Simulation summary

With HSE06 on r2SCAN geometries, we obtain for a single Li impurity atom in fluorosilicate glass (FSG) (SiOF) with 7% F (charge state q = +1, arithmetic mean over cells) (remark: not checked against measurements; the glass is a bond-switching model) a barrier to migrate 10 Å from its lowest site of 0.68 eV.
Calculations on the 12 Zn atoms in In-Ga-Zn oxide (amorphous, 4:1:1 metal atomic ratio) (quenched sample no. 2, free of defects) with LAK on r2SCAN geometries (remark: such values missed their lab check; a learned potential made the glass) yield a mean size of the quadrupole coupling C_Q of ⁶⁷Zn (over all) of 31.0 MHz, a mean size of the quadrupole coupling C_Q of ⁶⁷Zn (over the 6 bonded to 4 O) of 28.5 MHz and a mean size of the quadrupole coupling C_Q of ⁶⁷Zn (over the 3 bonded to 5 O) of 25.9 MHz.
Calculations on a F–vacancy defect pair (F_{O}–v_{Si}) in alpha-quartz SiO2 in No. 154 (charge +1, atom: Si with 1 F at 1.58 Å and 3 O at 1.61 to 1.62 Å, 1.6 Å from the defect) with r2SCAN ΔSCF (remark: such values missed their lab check; an unsure alignment; the frozen core may make Si's shifts 10 to 20% too large) yield a core-level Si 2p binding-energy shift (relative to the perfect crystal) of 0.74 eV and an initial-state part of the Si 2p shift (relative to the perfect crystal) of 0.58 eV.
Calculations on surface-bound CO2 on aluminum-terminated θ-CuAl2(001) with RPBE//rev-vdW-DF2 (remark: the same calculation in rev-vdW-DF2 missed its lab check) yield an adsorption energy (negative if bound) of -0.69 eV and a formation energy (against H2O(g), CH4(g) and H2(g)) of 1.33 eV.